DFT results

We ran r2SCAN+rVV10 on C18H12Cl4 (P21/c) and found that its C 2p PDOS per atom integrated over occupied states is 3.0, its H 1s PDOS per atom integrated over occupied states is 0.7, its centre of gravity of the occupied H 1s states with respect to the top of the valence band is -6.53 eV, its Cl 3p PDOS per atom integrated over occupied states is 5.1 and its centre of gravity of the occupied Cl 3p states with respect to the top of the valence band is -4.14 eV. When Sn2BiSb (R-3m) is calculated with r2SCAN+rVV10, the Drude plasma frequency is 8.47 eV, the Fermi velocity vF (rms) is 14.0 ×10⁵ m/s, the resistivity–mean free path product (ρλ) is 10.1 ×10⁻¹⁶ Ω m², the smallest principal plasma frequency is 8.38 eV, the ωp,max is 8.64 eV and the ρ × λ (best axis) is 9.74 ×10⁻¹⁶ Ω m². When Cs2PaAt6 (Fm-3m) is calculated with r2SCAN+rVV10, the formation energy from the elements is -1.26 eV per atom. When Sr2N2F (C2/c) is calculated with r²SCAN, the N 2p PDOS per atom integrated over occupied states is 4.0, the nitrogen 2p band centre (filled states only, Fermi level at zero) is -4.53 eV, the F 2p PDOS per atom integrated over occupied states is 5.8 and the fluorine 2p band centre (filled states only, Fermi level at zero) is -7.04 eV. When CsCeP2S6 (P21/c) is calculated with HSE, the calculated minimum direct band gap is 3.86 eV. We ran r2SCAN+rVV10 on C12H10N2O5Pb (Cc) and found that its effective electron mass at 4° to the [10−1] direction is 3.8 m₀, its electron effective mass at 23° from c* is 16 m₀ and its me*[010] is 19 m₀. When CaLa2Pd9 (R-3m) is calculated with r²SCAN, the cell volume per atom is 19.0 Å3/atom. We ran r²SCAN on KNiU2S4 (Cmcm) and found that its formation energy from the elements is -1.60 eV per atom. We ran r²SCAN on Pd2Cu2Zn7 (Imm2) and found that its reflectance (λ = 450 nm) is 56 %, its reflectance (λ = 550 nm) is 63 %, its reflectance (λ = 633 nm) is 70 % and its reflectance (λ = 650 nm) is 72 %. When Mg8Cu2Ag (C2/m) is calculated with r²SCAN, the unscreened intraband plasma energy is 6.48 eV, the smallest principal Drude plasma energy ħω_p is 6.24 eV, the lowest plasmon energy is 11.12 eV, the localised surface plasmon Q factor (−ε1/ε2) for 633 nm light is 1.3, the solar absorptance αs (opaque) is 19 % and the daylight transmittance of a 10 nm film is 18 %. We ran r²SCAN on ordered FeGe0.5Si0.5 (P4/mmm) and found that its density of states at the Fermi energy is 0.11 per eV per atom. When Hf2Co6B (P4/mmm) is calculated with r²SCAN, the nearest-neighbour Co–B distance is 1.91 Å, the nearest-neighbour spacing d(Co–Co) is 2.56 Å and the nearest-neighbour Hf–Co distance is 2.59 Å. We ran r²SCAN on SmFe4Al8 (I4/mmm) and found that its unscreened intraband plasma energy is 3.88 eV, its smallest principal Drude plasma energy ħω_p is 3.07 eV, its lowest plasmon energy is 17.08 eV, its solar absorptance αs (opaque) is 44 %, its daylight transmittance of a 10 nm film is 28 % and its width of the photon-energy range with hyperbolic dispersion is 0.00 eV. We ran r2SCAN+U on BaLuFe4O7 (P21) and found that its C46 is -2.7 GPa. When C10H10O4 (P21/c) is calculated with r2SCAN+rVV10, the average QTAIM charge of C is 0.40 e, the average QTAIM charge of H is 0.08 e and the average QTAIM charge of O is -1.21 e. When Ba2Ag5Al3 (Ibam) is calculated with r²SCAN, the Ba 5p PDOS per atom integrated over occupied states is 6.0, the barium 5p band centre (filled states only, Fermi level at zero) is -13.74 eV, the Ag 4d PDOS per atom integrated over occupied states is 9.8, the silver 4d band centre (filled states only, Fermi level at zero) is -5.18 eV, the Al 3p PDOS per atom integrated over occupied states is 2.7 and the aluminum 3p band centre (filled states only, Fermi level at zero) is -2.28 eV. When the 193Ir Mössbauer effect in HoIrGe2 (Immm) is calculated with r²SCAN, the isomeric shift of iridium referred to Ir metal is 0.21 mm/s. When Ba2Sr5Ca6 (Pbam) is calculated with r²SCAN, the average Bader volume of Ba is 47.6 Å^3, the average Bader volume of Sr is 46.9 Å^3 and the average Bader volume of Ca is 62.2 Å^3. We ran r²SCAN on Pu6P5Cl (C2/m) and found that its average QTAIM charge of Pu is 1.52 e, its average QTAIM charge of P is -1.65 e and its average QTAIM charge of Cl is -0.89 e. We ran r2SCAN+rVV10 on Cs2Sn2SeS2 (C2/m) and found that its average Bader volume of Cs is 36.6 Å^3, its average Bader volume of Sn is 26.1 Å^3, its average Bader volume of Se is 36.5 Å^3 and its average Bader volume of S is 34.6 Å^3. When Rb3TlF7 (Cm) is calculated with HSE, the calculated E_gap is 0.00 eV. We ran r²SCAN on ScPd5Ga (P4/mmm) and found that its average interband ε₂ between 800 and 2500 nm is 21. We ran r²SCAN on TiNiAg (I4mm) and found that its density of states at the Fermi energy is 0.39 per eV per atom. When Fe2MnGe (F-43m) is calculated with r²SCAN, the average Bader volume of Fe is 11.9 Å^3, the average Bader volume of Mn is 11.1 Å^3 and the average Bader volume of Ge is 15.6 Å^3.